DFT results

A pair made of Ge incorporated on the Zr sublattice and Ge incorporated on the Zr sublattice in monoclinic zirconium oxide (charge 0, atom: Ge with 6 O at 1.87 to 2.28 Å, part of the defect) was studied in HSE06 ΔSCF on r²SCAN geometries (remark: such values missed their lab check), where its Ge 2p core-level shift with respect to Ge_Zr in the 0 charge state equals -0.12 eV. Within PBEsol ΔSCF on HSE06 geometries, a Ge atom (bonded to 2 Si at 2.41 to 2.53 Å and 1 Ge at 2.45 Å; 2.1 Å from the defect's centre; 6.3 Å into the Si0.5Ge0.5 from the interface) at a Ge vacancy (charge 0; 7.8 Å into the Si0.5Ge0.5 from the interface) in a stack of pseudomorphic Si0.5Ge0.5 on Si(001) (remark: atoms' shifts narrowly missed their lab check; one small model of the interface) is found to have an EB(Ge 2p) − ⟨EB⟩(Ge 2p inside defect-free Si0.5Ge0.5) of -0.26 eV, a Ge 2p core-level shift in the initial-state approximation, relative to the average for atoms inside the Si0.5Ge0.5 in the absence of the defect of 0.03 eV and a Ge 2p final-state shift vs. the average peak position in the interior of the pristine Si0.5Ge0.5 of -0.29 eV. Ga on Si's site next to interstitial O in zinc-blende SiGe (F-43m) (an ordered alloy, charge -1, atom: Ge with 1 O at 1.82 Å, 2 Si at 2.36 to 2.37 Å and 1 Ga at 2.39 Å, 1.8 Å from the defect) was studied in HSE06 ΔSCF on r²SCAN geometries (remark: such values missed their lab check; one k-point can split like atoms by about 0.3 eV; it made Ge-O's shifts about four times too small), where its Ge 2p core-level shift relative to the perfect crystal equals -0.29 eV.